formula  system  method  remark  ΔE(free molecule + empty glass → pre-reaction complex) [eV]
a-C:H with 36 at.% H (modeled as C96H54)  reaction C=C + NH3 → C(NH2)-CH of one molecule with one C=C bond, for one 1.32 Å C=C bond taken as typical, the attacked C having 3 C neighbours and the other double-bonded C having 3 C neighbours at 116°, 126° to the bond axis  rev-vdW-DF2 on r²SCAN+rVV10 geometries  not checked against measurements; the glass is a bond-switching model  -0.39
a-Si:H with 10 at.% H (H12Si108 model)  reaction Si-H + CH3OH → Si-OCH3 + H2 of one molecule with one Si-H bond, one bond, 1.5 Å, low-TS site, attacked Si: H 1.50 Å, Si 2.35 Å, Si 2.45 Å, Si 2.49 Å, leaving H: 1 Si  PBE0-D3(BJ) on r²SCAN+rVV10 geometries  not checked against measurements; a learned potential made the glass; some cells of the glass have a lower form; counted from a lower form of the glass  -0.49
a-InGaZnO4  reaction In-O + H2S → In-SH + H-O of one molecule with one In-O bond, for a single typical 2.12 Å bond, target In 5-fold coordinated by O, leaving O 4-fold by In at 90°, 99° and 117° to the bond  r²SCAN on r²SCAN+rVV10 geometries  not checked against measurements; a learned potential made the glass; other bonds change too; the search is unsure in glasses with a metal  3.76
a-Ta3N5  reaction Ta-N + CH3OH → Ta-OCH3 + H-N of one molecule with one Ta-N bond, for one 2.11 Å bond chosen for a low-energy transition state, attacked Ta bonded to 6 N, leaving N bonded to 4 Ta at 95°, 119° and 148° to that bond  rev-vdW-DF2 on r²SCAN+rVV10 geometries  not checked against measurements; a learned potential made the glass; other bonds change too; the search is unsure in glasses with a metal  0.74
organosilicate glass (SiCOH) in porous form (methyl:Si = 2:3, cell formula Si27C18O45H54)  reaction Si-CH3 + HBr → Si-Br + CH4 of one molecule with one Si-CH3 bond, representative scissile bond of 1.84 Å, attacked Si center bearing 3 O and 1 C, departing C bearing 3 H and 1 Si, angled 110°, 110° and 112° from that bond  rev-vdW-DF2 on r²SCAN+rVV10 geometries  not checked against measurements; the glass is a bond-switching model  -0.30
phosphosilicate glass (PSG) with P:Si = 1:8 (Si32P4O74 model)  reaction P-O + HBr → P-Br + H-O of one molecule with one P-O bond, one site chosen for a low-lying TS, d(P–O) = 1.6 Å, ∠P–O–P = 133°, 4 O on the attacked P, 2 P on the leaving O  rev-vdW-DF2 on r²SCAN+rVV10 geometries  not checked against measurements; the glass is a bond-switching model  0.10
x = 1.5 composition of a-SiOₓ modeled by Si44O66  reaction Si-O + H2 → Si-H + H-O of one molecule with one Si-O bond, one bond picked for low TS energy, r = 1.66 Å, attacked Si coordination: 3 O + 1 Si, leaving O coordination: 2 Si, angle at leaving atom: 121°  r²SCAN on r²SCAN+rVV10 geometries  not checked against measurements; the glass is a bond-switching model  0.02
amorphous Si4O5N2  reaction Si-O + HBr → Si-Br + H-O of one molecule with one Si-O bond, at one 1.64 Å bond picked as typical, with the attacked Si bonded to 3 O and 1 N, and the leaving O to 2 Si at an angle of 117° to the bond  rev-vdW-DF2 on r²SCAN+rVV10 geometries  not checked against measurements; a learned potential made the glass  1.43